First-principles data

rev-vdW-DF2 predicts that the reaction Ru(CH2CHCHCH2)(PhEt)* → Ru(cyclo[C(CHCH3)CHCHCHCHCH])(CH2CHCHCH2)* + H* on Ru(0001) (PhEt: ethylbenzene) (remark: this method puts whole depositions too far uphill) has a reaction energy (each species adsorbed separately) of -1.22 eV.